Calculated properties

[HSE06] YCu4Rh3(SO4)8 (C2/m, no. 12): volume = 14 Å³ per atom